First-principles data

amorphous Si3N4 with 4.3 NH2 and 4.3 NH per nm², surface N atom (bonded to 3 Si; 3.7 Å below the adsorbate-free surface's top heavy atom) beside reacted CF3COOH (split into C2F3O2 (on Si) and H (on N)), coverage 0.86 per nm²; r2SCAN+rVV10 (remark: one small patch, and a learned potential made the glass; the surface is metastable, as it has a lower form; other products may be lower); min. N-Si bond distance: 1.74 Å; length of the longest nitrogen–silicon bond: 1.81 Å
bare TiSi<sub>2</sub> (001) substrate (C54 phase), N atom (bonded to 3 Si) of intact adsorbed trisilylamine, coverage 0.64 × 10¹⁴ cm⁻²; r2SCAN+rVV10 (remark: the thin slab distorts; the surface is metastable, as it has a lower form; at best metastable, as a reacted form is lower; a bond of the surface opens); min. N-Si bond distance: 1.71 Å; length of the longest nitrogen–silicon bond: 1.80 Å; height relative to the topmost heavy atom of the surface before adsorption: 2.8 Å
Cl–Si(100)(2×1) with one Si–Cl bond per dimer atom, N atom (bonded to 2 Si of the surface) of reacted NF3 (split into N (on Si) and 3 × F (on Si)), coverage 0.85 × 10¹⁴ cm⁻²; r2SCAN+rVV10 (remark: other products may be lower); shortest N–Si bond length to the surface: 1.61 Å; maximum N–Si bond distance to the substrate: 1.67 Å; height relative to the topmost heavy atom of the surface before adsorption: -2.0 Å